Computed values

crystal	space group	case	theory	remark	result
Σ19 (331)[1-10] symmetric tilt grain boundary in diamond-cubic Ge	-	-	DFT-r2SCAN	-	nearest-neighbor Ge-Ge distance 2.39 Å
amorphous Al₂O₃ with 7.2 OH/nm²	-	reaction HfCpCl3 → Hf(C5H5)Cl2* + Cl* (with one of the surface's OH pulled off it and onto the Hf in the product's settled form; HfCpCl3 = trichloro(cyclopentadienyl)hafnium), 1.11 nm² cell, gas at 10 Pa	transition-state theory on ωB97M-V//r²SCAN+rVV10	r2SCAN+rVV10 missed its lab check on sticking probabilities; includes a surface proton's move; one patch of a glass that a learned potential made; other bonds change too; the saddle may be that of another motion; the slab has a lower form	log10(k/s⁻¹) from the adsorbed state at 250 °C 2.8
otherwise H-covered Si(001)-2×1	-	reaction SiHCl3(g) → SiCl3* + H* (dissociative adsorption) at the two atoms of one dimer (bare Si and bare Si), 2.36 nm² cell	r²SCAN+rVV10	this method missed its lab check on barriers	Ea (relative to the adsorbed state) 0.32 eV; saddle-point energy relative to the separated reactants -0.04 eV; ΔE‡_rev 2.53 eV; max(Ej − Ei) over all states i and later states j of the reaction path 0.32 eV
molybdenum disilicide	#139	freestanding [110]-oriented nanowire, 1.26 nm in diameter,, 42 atoms per repeat, as Mo14Si28	DFT-r2SCAN	-	proportion of bulk bonds up to 3.13 Å long missing from the unrelaxed as-cut structure 20 %; fraction of undercoordinated atoms in the ideal bulk-cut structure 64 %
clean Rh(111) surface	-	C atom (bonded to H and 2 C, and to Rh of the surface; one of 5 alike) of intact adsorbed aniline, coverage 1.01 per nm²	PBEsol ΔSCF on r²SCAN+rVV10 geometries	its lab check passed, but had no case like this	EB(C 1s) (EF = 0, calibrated to one experimental line) 284.41 eV
two-atom system of uncharged Mn and Rb in free space	-	lowest electronic state found, spin-unrestricted	scalar-relativistic r²SCAN	-	difference between the numbers of majority- and minority-spin electrons at 3.25 Å 6; difference between the numbers of majority- and minority-spin electrons at 3.5 Å 6
protolytic ligand substitution of NbF₅(g) with CH₃CH(CH₃)OH(g) that produces Nb(CH₃CH(CH₃)O)F₄(g) and releases HF(g)	-	-	transition-state theory with Eckart tunneling on ωB97M-V//ωB97X-D3(BJ)	this method missed its lab check on rates; overstated, as the saddle lies below the reactants	log₁₀ reaction probability per collision (100 °C, high-pressure limit) -4.6; log₁₀ reaction probability per collision (200 °C, high-pressure limit) -4.9; log₁₀ reaction probability per collision (300 °C, high-pressure limit) -5.0; log₁₀ reaction probability per collision (400 °C, high-pressure limit) -5.1
reaction Ni(Cp)* → Ni(cyclo[CCHCHCHCH])* + H* on Al/Ni-terminated NiAl(110) precovered with 1.8 Ni(Cp) per nm²	-	1.64 nm² cell	r²SCAN+rVV10//rev-vdW-DF2	this method puts whole depositions too far uphill	reaction energy E_rxn, non-interacting separate adsorbates 0.72 eV
the gas-phase dissociation NO3 → NO2 + O	-	parent molecule: the neutral radical of the nitrato ligand	ωB97M-V//ωB97X-D3(BJ)	not checked against measurements	bond strength (BDE, 0 K) 2.06 eV
reduced-density amorphous InGaZnO₄ (ρ = 5.24 g cm⁻³)	-	Ga atom (bonded to 4 O; 3.67 Å from the defect) at an O vacancy (charge +2; the missing O was bonded to 2 Ga and 1 Zn; nearest metals Zn at 1.7 Å, Ga at 2.6 Å, Ga at 2.8 Å, Ga at 3.6 Å and Ga at 3.7 Å)	HSE06 on r²SCAN geometries	such values missed their lab check; a learned potential made the glass; includes a lasting rearrangement of the glass	gallium-71 quadrupolar coupling C_Q 23.6 MHz
charge-compensated La/Ga co-doped polar orthorhombic Hf₀.₅Zr₀.₅O₂ (Pca2_1) with La on 6.25% and Ga on 6.25% of cation sites and vacancies on 3.12% of O sites	-	stress-free, one quasi-random Hf14Zr14La2Ga2O62 cell, single domain, axis 1 the long one and 3 along the polarization as counted from fluorite	DFT-HSE06	not checked against measurements	C44 81 GPa; C55 65 GPa; C66 96 GPa
amorphous HfO₂ with 6.7 OH/nm²	-	reaction O-H* + Ti(NMe2)4 → O-Ti(NMe2)3* + HNMe2 (Ti(NMe2)4 = tetrakis(dimethylamido)titanium), 1.19 nm² cell	r²SCAN+rVV10	this method missed its lab check on barriers; one patch of a glass that a learned potential made; other bonds change too	ETS − E(separated reactants) -1.61 eV
zincblende aluminum phosphide	#216	W-for-Al substitution (W_Al)	DFT-HSE06	spin-orbit coupling matters here, and is left out; less sure for a partly filled d or f shell; a charge may not be stable	double donor level (2+/+) above Ev 0.04 eV; double donor level (2+/+) below Ec 2.25 eV; acceptor level (0/-) above Ev 2.24 eV; acceptor level (0/-) below Ec 0.04 eV
hexafluoroacetylacetone (enol) adsorbed on bare Cu2O(111)	-	coverage 0.81 per nm², intact	rev-vdW-DF2//r²SCAN+rVV10	not checked against measurements; at best metastable, as a reacted form is lower in r2SCAN+rVV10	adsorption energy (negative if bound) -0.79 eV
LiBi	#123	-	RPBE + Boltzmann transport	the same calculation in r2SCAN missed its lab check	phonon-limited electrical resistivity along a at 295 K 10.4 μΩ cm; c-axis phonon-limited resistivity at 295 K 23.6 μΩ cm; average electrical resistivity over crystal directions at 295 K, phonon scattering only 12.8 μΩ cm
methylated a-SiO₂ representing SiOCH, with surface densities of 2.8 nm⁻² for Si-CH₃ and 1.4 nm⁻² for OH	-	reaction O-H* + MoO2Cl2 → O-MoO2Cl* + HCl at a full inhibitor layer of (dimethylamino)trimethylsilane (bound by SiMe3(NMe2) + H* → SiC3H9* + C2H7N; 0.7 per nm²), 1.45 nm² cell	rev-vdW-DF2//r²SCAN+rVV10	not checked against measurements; one patch of a glass that a learned potential made; the slab may have a lower form	ETS − E(separated reactants) 0.73 eV; activation energy Ea referenced to the adsorbed state 1.15 eV; reaction energy with the products still adsorbed, referenced to the separated reactants 0.18 eV; reaction energy including product desorption, relative to the separated reactants 0.42 eV
clean Si(001)-2×1, with one Ge atom in the nearest like top site that isn't bonded to the site	-	reaction PH3(g) → PH2* + H* (dissociative adsorption) at the two atoms of one dimer (bare Si and bare Si), 2.36 nm² cell	RPBE//r²SCAN+rVV10	not checked against measurements	energy change on going from the separated reactants to the product -1.72 eV
4H-silicon carbide	-	C self-interstitial (Cᵢ), 4H polytype, charge 0, spin 1, about Cs symmetry, nucleus: C with 4 Si at 1.86 to 1.89 Å, 2.77 Å from the atom with the most spin, mean of 2 alike	PBEsol on HSE06 geometries	-	¹³C isotropic hyperfine parameter a_iso 11.4 MHz; ¹³C anisotropic hyperfine parameter b (A∥ = a + 2b) 1.79 MHz; local spin population from Voronoi analysis 0.034 electrons
CH₃CH₂CH₂CH₃* → CH₃CH₂CH₂CH₂* + H* on Ru/Si-terminated RuSi(110) with the CsCl structure	-	-	rev-vdW-DF2	-	C–H distance in the transition state, breaking bond 1.77 Å; rigid-slab imaginary frequency at the first-order saddle point, given as a positive number 562 cm⁻¹; q_Bader(ads) at the TS -0.22 e; zero-point vibrational energy correction to the forward reaction barrier -0.12 eV
clean W(110) surface	-	reaction Hf(OtBu)4 → C16H35HfO4* + H* (by C-H scission; Hf(OtBu)4 = tetrakis(tert-butoxo)hafnium) at a full inhibitor layer of ethanol (bound by EtOH → C2H5O* + ½ H2; 6.7 per nm²), less one molecule per cell,, 1.48 nm² cell, gas at 10 Pa	transition-state theory on optB88-vdW//r²SCAN+rVV10	not checked against measurements; an unconfirmed saddle; the inhibitors move aside, over an unknown barrier; the reference layer relaxed to a lower form; with estimated vibrations	Arrhenius activation energy of the reaction from the adsorbed state at 250 °C 2.05 eV; log10(k/s⁻¹) from the adsorbed state at 250 °C -10.0; log10 kr (reverse reaction, kr in s⁻¹) at 250 °C 6.2; log10 of the reactive uptake coefficient at 250 °C -20.4
rutile tin dioxide	-	Si-for-Sn substitution (Si_Sn)	DFT-HSE06	a charge may not be stable; the carriers may be the host's own; the host's gap may be too narrow	double donor level (2+/+) above Ev 0.23 eV; double donor level (2+/+) below Ec 2.63 eV
SrNi₅P₃	#63	r2SCAN structure, axes a < c < b	DFT-HSE06	-	specific Sharvin conductance, (111) plane 0.391 ×10¹⁵ S/m²
cubic titanium carbide	-	-	DFT-PBEsol	not checked against measurements	specific Sharvin conductance, (001) plane 0.306 ×10¹⁵ S/m²; specific Sharvin conductance, (110) plane 0.321 ×10¹⁵ S/m²; specific Sharvin conductance, (111) plane 0.329 ×10¹⁵ S/m²; mean ballistic G/A, averaged over all planes 0.321 ×10¹⁵ S/m²
InF3(01-12)	-	ligand transfer F* + Sn(acac)2 → acac* + SnF(acac), which hands acac to a top In atom (originally bonded to 6 F), 1.17 nm² cell	RPBE//r²SCAN+rVV10	not checked against measurements	reaction energy at infinite separation of both reactants and products -0.20 eV